Simulation summary

elementary step NHN* + * → N2* + H* on Cu(111)
functional: rev-vdW-DF2
remark: not checked against measurements
reaction energy (each species adsorbed separately): -1.45 eV

α-cristobalite SiO2(101) with 4.9 single silanols per nm², F atom (in F3Ge; bonded to Ge; one of 3 alike) of reacted GeF4 (split into F3GeHO (with OH from the slab, with no bond to the surface) and F (on Si)), coverage 0.61 per nm²
functional: PBEsol ΔSCF on r²SCAN+rVV10 geometries
remark: not checked against measurements; other products may be lower
core-level F 1s binding-energy shift (relative to F bonded to Ge in gaseous GeF4): -1.65 eV

iPrOH adsorbed on Co(0001), with a full layer of H in fcc hollows, coverage 1.19 per nm², intact
functional: r²SCAN+rVV10
net Bader charge on the adsorbate: 0.00 e
work function change on adsorption: -0.26 eV
magnitude of the adsorbate's Hirshfeld spin moment: 0.01 μB

gaseous Ni(OAc), name: (acetato)nickel
functional: binary-encounter-Bethe (BEB) theory on Hartree-Fock orbitals with an ωB97M-V threshold
remark: not checked against measurements; Hartree-Fock's electronic state may differ from DFT's
electron-impact ionization rate coefficient (Maxwellian electrons, kT = 2 eV): 1.5e-16 m³/s
electron-impact ionization rate coefficient (Maxwellian electrons, kT = 3 eV): 1.3e-15 m³/s
electron-impact ionization rate coefficient (Maxwellian electrons, kT = 5 eV): 9.6e-15 m³/s
electron-impact ionization rate coefficient (Maxwellian electrons, kT = 10 eV): 5.6e-14 m³/s

HfSiO4 (I41/amd), vacancy of Hf, charge +1, spin 1/2, about C1 symmetry, nucleus: O with 1 Si at 1.70 Å and 1 Hf at 2.34 Å, with the most spin
functional: r²SCAN on HSE06 geometries
remark: the state is in doubt
quadrupole coupling eQVzz/h of ¹⁷O: -12.9 MHz
net spin on the atom (in its Voronoi cell): 0.797 electrons

the gas-phase dissociative electron attachment e⁻ + SnH2(PMe3) → SnH(PMe3)⁻ + H
functional: PBE0-D3(BJ)//ωB97X-D3(BJ)
remark: not checked against measurements; a ground state's spin is unsure
thermochemical threshold energy at 0 K: 2.20 eV

LaF3(0001) facet, ligand transfer F* + Sn(acac)2 → acac* + SnF(acac), which hands acac to a top La atom (originally bonded to 9 F), 1.33 nm² cell
functional: HSE06-D3(BJ)//r²SCAN+rVV10
remark: r2SCAN+rVV10 missed its lab check on barriers; a higher saddle may lie on the way; a lower path may exist; the saddle covers only a later part of the step
activation barrier (from the adsorbed state): 0.61 eV
transition-state energy (relative to the separated reactants): -1.00 eV

the aqueous cleavage of the Ga-As bond of Ga(OH)2(H2O)-AsH2 (a cluster model of GaAs) by OH⁻, 6 further explicit waters, etchant at 1 mol/L, hydrolysis
functional: LC-ωPBE-D3(BJ)/SMD//B3LYP-D4
remark: this method missed its lab check; the change with temperature is unreliable; rough, as its top isn't a saddle; the metal has fewer neighbors than in many solids, so may react far more easily than its film; the metal may hold too few waters; ωB97M-V's barriers on metals are below measured ones
log10 of the Eyring rate per bond in s⁻¹ (80 °C, 1 mol/L of etchant): 1.9

gaseous CoF2Cl, name: chlorodifluorocobalt
functional: ωB97X-D3(BJ)
Co-F distance (center to ligand): 1.722 Å
Co-Cl distance: 2.084 Å
Cl-Co-F angle: 119 degrees
F-Co-F angle: 122 degrees

bond scission in a free Si(CF3)F molecule to form SiF and CF3
functional: r²SCAN-D4//ωB97X-D3(BJ)
remark: not checked against measurements
bond dissociation energy at 0 K: 2.77 eV

Ir (Fm-3m), step along [010] on the (100) surface, unreconstructed, one layer high, from the vicinal (501) surface with terraces 9.6 Å wide
functional: LDA on rescaled PBEsol geometries
remark: the same calculation in r2SCAN+rVV10 missed its lab check
step formation energy per period: 560 meV
step formation energy per length: 146.4 meV/Å

4H-SiC, hydrogen–hydrogen complex (H_{i}–H_{i}), 4H polytype, charge 0, atom: C with 4 Si at 1.87 to 1.92 Å, 2.0 Å from the defect
functional: r²SCAN ΔSCF
remark: such values missed their lab check
core-level C 1s binding-energy shift (relative to the same site in the perfect crystal): 0.06 eV
core-level C 1s binding-energy shift (relative to the mean over C's sites in the perfect crystal): 0.03 eV
initial-state part of the C 1s shift (relative to the same site in the perfect crystal): 0.12 eV
final-state (screening) part of the C 1s shift (relative to the same site in the perfect crystal): -0.06 eV

InAl7N8 (#8), chromium dopant on an indium site (Cr_{In}), an ordered alloy
functional: HSE06 hybrid DFT
remark: this method missed its lab check on levels
zero phonon line (hole capture at charge 0): 2.52 eV
relaxation energy (hole capture at charge 0): 0.81 eV
mean phonon energy (hole capture at charge 0): 84 meV
lower bound on the Huang Rhys factor (hole capture at charge 0): 9.6
classical barrier to nonradiative capture (hole capture at charge 0): 0.90 eV
emission peak if radiative (hole capture at charge 0): 1.71 eV

gas-phase reaction AlH2(iPr-amd) → AlH(CH3CH(CH3)NC(CH2)NCH(CH3)CH3) + H2, iPr-amd: N,N'-diisopropylacetamidinate
functional: ωB97M(2)//PBE0-D3(BJ)
remark: not checked against measurements
reaction enthalpy at 298 K: 161.0 kJ/mol

amorphous InGaZnO4 cooled from the melt at 3 K/ps, Zn atom (with a share of the trapped electrons; neighbours O at 2.01, 2.07 and 2.07 Å; nearest metal Ga at 2.40 Å; 1.41 Å from the defect) at an O vacancy holding one H (charge -1; as H on metal; the missing O was bonded to 2 In and 1 Zn; nearest metals Zn at 1.4 Å, Ga at 1.5 Å, In at 2.4 Å, Zn at 2.9 Å and Zn at 3.5 Å)
functional: r²SCAN ΔSCF
remark: not checked against measurements; a learned potential made the glass; metals trap two of the electrons, and in HSE06 such forms are almost never as stable as charge +1; without the cell's charged background, about 0.2 eV higher per unit of positive charge
core-level Zn 2p binding-energy shift (relative to its element's mean in the defect-free film): 0.07 eV

NiGa (#221), [001](110) slip
functional: r2SCAN meta-GGA
slip vector length: 2.878 Å

gaseous hexacarbonylmolybdenum (Mo(CO)6), Mo atom (bonded to 6 C), isolated molecule
functional: r²SCAN+rVV10
bond length Mo-C: 2.05 Å

gaseous AuMe3(PMe3), name: trimethyl(trimethylphosphine)gold
functional: B2GP-PLYP-D3(BJ)//ωB97X-D3(BJ)
remark: not checked against measurements
vertical ionization energy: 7.92 eV
adiabatic ionization energy: 7.43 eV

gas-phase EI fragmentation WO2H2 + e⁻ → [W(O)H2]⁺ + O + 2e⁻
functional: ωB97M-V//ωB97X-D3(BJ)
remark: not checked against measurements
thermochemical threshold energy at 0 K: 15.74 eV

the reactant complex of the gas-phase abstraction WF6 + SiH3 → WF5 + SiH3F, doublet
functional: ωB97X-D3(BJ)
W-F distance (bond that the reaction breaks): 1.84 Å
W-F Mayer bond order (bond that the reaction breaks): 1.07
Si-F distance (bond that the reaction forms): 3.31 Å
Si-F Mayer bond order (bond that the reaction forms): 0.00

ZrAu3 (#59), (110) top surface, current along [001], single crystal with fully diffuse surfaces, with the a axis shorter than b
functional: r²SCAN + a Boltzmann size-effect model
remark: not checked against measurements; its bulk resistivity comes from a calculation that missed its lab check
square-wire resistivity at 295 K (5 nm wide): 78.2 μΩ cm
square-wire resistivity at 295 K (10 nm wide): 59.9 μΩ cm
square-wire resistivity at 295 K (20 nm wide): 50.8 μΩ cm

an adatom of O on free-standing monolayer SnSe (puckered)
functional: HSE06 hybrid DFT
remark: the same atoms are lower as another defect; an unsure charge correction; such values missed their lab check
transition level above valence band (0/-2): 1.00 eV
transition level below conduction band (0/-2): 0.60 eV
transition level relative to the vacuum level (0/-2): -3.78 eV

H/Si(100)-(2×1) at 1 ML coverage (one H on each dimerized Si), band of the symmetric C-H stretch of CH3 bonded to Si (3 modes per cell) at the reacting site after the step Si-H* + SiMe3(NMe2) → Si-SiMe3* + HNMe2, 1.2 nm² cell
functional: r²SCAN+rVV10
remark: the product may have lower forms
harmonic wavenumber (intensity-weighted mean): 3009 cm-1
anharmonic wavenumber (Morse estimate): 2880 cm-1
harmonic wavenumber with D in place of H: 2161 cm-1

amorphous Si3N4 substrate (NH2 density 4.3/nm², NH density 4.3/nm²) after HCl-eliminating chemisorption of the MoCl5 precursor on N-H* to give N-MoCl4*, reaction MoCl4* + H2 → MoHCl3* + HCl, 1.16 nm² cell, gas at 10 Pa
functional: transition-state theory on rev-vdW-DF2//r²SCAN+rVV10
remark: not checked against measurements; its edge-sharing tetrahedra may be unusually reactive; one patch of a glass that a learned potential made; the precursor's own reaction is doubtful; the slab has a lower form
Arrhenius activation energy of the reaction from the adsorbed state (250 °C): 0.99 eV
log10 of the rate constant of the reaction from the adsorbed state in s⁻¹ (250 °C): 0.1
log10 of the reaction probability per collision (250 °C): -12.6